Simulation summary

Calculations on Sn substituting for In in Mg3HfIn4 (space group C2/m) (1 in 16) with DFT-r2SCAN yield a substitutional energy of 0.12 eV.
With DFT-PBEsol, we obtain for a neutral Cl vacancy in Sn<sub>2</sub>F<sub>3</sub>Cl (space group P2<sub>1</sub>3) (24 atoms per supercell) a total spin moment m<sub>s</sub> of the cell of 0.974 μ_B and a largest on-site spin moment of 0.026 μ_B.
With DFT-PBEsol, we obtain for Al2InB3P3Sb3 (space group P31m) a Vickers hardness predicted by an empirical model of 8.247 GPa, a polycrystalline P-wave velocity of 5.905 km s⁻¹, a transverse sound velocity v<sub>t</sub> of the polycrystalline aggregate of 3.459 km s⁻¹ and a Debye characteristic temperature from elastic data of 420.7 K.
Calculations on wurtz-stannite Ag<sub>2</sub>ZnSiS<sub>4</sub>(0 1 0) (t<sub>film</sub> = 13.8 Å) with optB88-vdW (remark: doubtful: it includes the strain energy of another functional's geometry) yield a specific surface energy of 0.40 J/m².
Calculations on a neutral La vacancy in La6In2NO (space group Fm-3m) (40-atom cell, from the pure elements) with MACE-MPA-0 (machine-learned potential) yield a formation energy E<sub>f</sub> of 1.51 eV.
With EV93, we obtain for the (1 0 0) surface of strontium peroxide (SrO<sub>2</sub>) (space group Cmcm) (t<sub>film</sub> = 7.7 Å) a valence band maximum below the vacuum level of 3.54 eV.
With DFT-HSE06, we obtain for SrSnS<sub>2</sub>(1 0 0) (space group Pmn2<sub>1</sub>) (t<sub>film</sub> = 10.4 Å) a valence band maximum below the vacuum level of 4.07 eV.
With PBEsol+DMFT, we obtain for TaMnPt<sub>2</sub> (space group P4/mmm) a long-time d-shell moment in the paramagnet (maximum over sites) of 2.098 μ_B and a max. d-shell μ<sub>inst</sub> of 2.746 μ_B.
Calculations on Ag<sub>2</sub>AuGaF<sub>6</sub> (space group C2/m) with SevenNet-l3i5 (machine-learned potential) yield a volume of 15.2 Å3/atom.
With rSCAN, we obtain for a 2D sheet of BiSbSeTe<sub>2</sub> (space group R3m) (1-layer slab) (remark: doubtful) a CBM depth below vacuum of 4.78 eV.
Calculations on YRu<sub>2</sub>GeSi(1 0 0) (space group I4mm) (t<sub>film</sub> = 4.2 Å) with DFT (LDA) (remark: doubtful: it includes the strain energy of another functional's geometry) yield a specific surface energy of 2.30 J/m².
With DFT-r2SCAN, we obtain for the (100) surface of Ni4Au3 (space group I4/mmm) (4.1 Å film) a theoretical band gap of 0.00 eV.